optPBE-vdW run on Zr6FeNi in I4/mmm finished: mean density of states in a window of roughly ±0.2 eV centred on EF = 1.068 states/eV per atom, spin polarisation near the Fermi level = -2.98 %, largest on-site spin moment = 0.710 μB
DFT-r2SCAN run on CuCo5 in Cmmm finished: longitudinal wave speed cL in a polycrystal = 5.854 km s⁻¹, vt (polycrystal) = 3.022 km s⁻¹, elastic-constant Debye temperature TD = 453.8 K
DFT-HSE06 run on CaGe2O5 in P-1, +2% biaxial strain in the (010) plane finished: distance from calcium to the furthest atom in its first coordination sphere = 3.138 Å, strain along the (010) plane normal = -1.065 %
PET-MAD-S 1.6+D3(BJ) (machine-learned potential) run on Mg2Hg4SSe5 in P3m1 finished: Hill shear modulus = 14.63 GPa, Hill-averaged Young's modulus = 39.98 GPa, elastic stiffness constant C11 = 69.40 GPa, elastic stiffness constant C12 = 42.30 GPa, elastic stiffness constant C13 = 36.03 GPa, elastic stiffness constant C33 = 82.17 GPa